Simulation summary

Task: estimate the r2SCAN result for an In atom (bonded to 5 O; to 6 O without the defect; 2.60 Å from the defect) at an O vacancy (charge +2; the missing O was bonded to 3 In and 1 Ga; nearest metals Ga at 2.1 Å, In at 2.5 Å, In at 2.5 Å, In at 2.6 Å and Zn at 2.8 Å) in a-In–Ga–Zn–O with cation ratio In:Ga:Zn = 4:1:1 (remark: such values missed their lab check, which had only other elements; a learned potential made the glass).
Answer: quadrupole coupling C_Q of ¹¹⁵In -247 MHz and field-gradient asymmetry η 0.47

Q: What does ωB97M-V/SMD//B3LYP-D4 give for the aqueous cleavage of the Si-H bond of Si(SiH3)3-H (a cluster model of silicon) by acid hydrolysis with H3O⁺ (3 further explicit waters, etchant at 1 mol/L, direct path with no adduct) (remark: this method missed its lab check; the change with temperature is unreliable; probably too high, as the hydronium must stay beside the bond)?
A: The Gibbs energy barrier at 80 °C (largest rise from the reactants or any minimum reached first) is 146.5 kJ/mol, the log10 of the Eyring rate per bond in s⁻¹ (80 °C, 1 mol/L of etchant) is -8.8, the Gibbs energy barrier at 160 °C (largest rise from the reactants or any minimum reached first) is 159.9 kJ/mol and the log10 of the Eyring rate per bond in s⁻¹ (160 °C, 1 mol/L of etchant) is -6.3.

Q: What does a collision-limit estimate on ωB97M(2)//PBE0-D3(BJ) give for the gas-phase reaction [Ga(OEt)]2 → 2 Ga(OEt) (remark: not checked against measurements)?
A: The log10 of an upper bound on the high-pressure rate constant in s⁻¹ (200 °C) is 5.3, the log10 of an upper bound on the high-pressure rate constant in s⁻¹ (300 °C) is 7.7 and the log10 of an upper bound on the high-pressure rate constant in s⁻¹ (400 °C) is 9.3.

Q: What does ωB97M(2) with measured sublimation enthalpies give for the reaction Ru(CH3)Cp(CO)2(g) + 7 O2(g) → Ru(s) + 8 CO2(g) + 4 H2(g) (remark: the same calculation in ωB97M-V missed its lab check)?
A: The reaction enthalpy at 298 K is -29.68 eV.

Q: What does r2SCAN give for N at an interstitial site complexed with O at an interstitial site in diamond cubic silicon (space group Fd-3m, No. 227) (charge +1, Cs symmetry, local vibrational mode: the 4th highest of 6)?
A: The isotope shift of the harmonic wavenumber (¹⁸O in place of ¹⁶O at the defect's O) is -3.2 cm-1 and the isotope shift of the harmonic wavenumber (³⁰Si in place of ²⁸Si at a Si 1.74 Å from the defect's N) is -10.3 cm-1.

Task: estimate the r2SCAN+rVV10 result for an unsupported 4-cation-layer Hf0.5Zr0.5O2 (001) slab cleaved from the antipolar Pbca phase (indices in the a, b, c = 10.0, 5.2, 5.1 Å setting, Hf/Zr alternating plane by plane, adsorbate-free) (remark: not checked against measurements).
Answer: surface energy (mean of both faces) 2.11 J/m2, energy relative to the bulk monoclinic (P21/c) phase 885.5 meV per cation, energy of the crystal that it was cut from relative to the bulk monoclinic (P21/c) phase 22.0 meV per cation and magnitude of the difference between its faces' vacuum levels 0.00 eV

Task: estimate the LDA on r2SCAN+rVV10 geometries result for a free-standing (100) film of 6 cation layers cut from brookite (Pbca) TiO2 (indexed on a 9.2 × 5.4 × 5.1 Å cell, with 1 × (O replaced by 2 F) on each face per 28 Å² cell) (remark: not checked against measurements; these methods wrongly put other TiO2 phases below rutile).
Answer: energy relative to the bulk rutile (P42/mnm) phase and free HF and H2O at 0 K 23.7 meV per cation and energy of the crystal that it was cut from relative to the bulk rutile (P42/mnm) phase -31.7 meV per cation

Q: What does r2SCAN molecular dynamics give for one impact of a neutral 6.8 eV Xe atom on pristine platinum (111) surface (incident at 30° from the normal, on a line that passes 0.61 Å from Pt at the top and 0.42 Å from Pt 2.3 Å below the top, slab at 0 K) (remark: one trajectory, not a mean)?
A: The kinetic energy of the atoms that stay (at the run's end, after 370 fs) is 2.41 eV, the gain in potential energy (at the run's end, after 370 fs) is 1.42 eV and the energy carried off by the damping that stands for the surrounding solid (at the run's end, after 370 fs) is 0.89 eV.

Task: estimate the HSE06 on r2SCAN geometries result for an O atom (bonded to 1 In, 1 Ga and 1 Zn; 3.67 Å from the defect) at an O vacancy holding one H (charge -1; as H on metal; the missing O was bonded to 1 In, 2 Ga and 1 Zn; nearest metals Zn at 1.8 Å, Ga at 2.2 Å, Ga at 2.4 Å, In at 2.5 Å and Ga at 2.9 Å) in InGaZnO4 in the amorphous state (remark: such values missed their lab check; a learned potential made the glass; it may ionize in a larger cell; metals trap two of the electrons, and in HSE06 such forms are almost never as stable as charge +1; includes a lasting rearrangement of the glass).
Answer: quadrupole coupling C_Q of ¹⁷O 5.92 MHz

Task: estimate the LDA result for an antiparallel bilayer of PtSe2 in AbC CbA stacking (under a vertical pressure of 2 GPa, sites lettered from the bottom, anions in capitals) (remark: not checked against measurements).
Answer: energy (enthalpy) relative to AbC AcB stacking 281.94 meV per unit cell and interlayer spacing between the facing atomic planes 3.402 Å

Task: estimate the PBE0-D3(BJ) result for gaseous SiH2Cl2.
Answer: Si-Cl distance 2.04 Å and Si-H distance 1.47 Å

Task: estimate the r2SCAN+rVV10 result for a gain peak (mostly the antisymmetric deformation of CH3 bonded to Si) in the infrared difference spectrum (after less before, reacting groups only, field normal to the surface, 20 cm-1 line width) of the step O-H* + SiMe3(OEt) → O-SiMe3* + EtOH on SiO2 (amorphous, surface OH: 4.1 nm⁻²) (simulation cell of 1.5 nm²) (remark: such values missed their lab check in r2SCAN+rVV10; one small patch, and a learned potential made the glass; the product may have lower forms).
Answer: harmonic wavenumber 1450 cm-1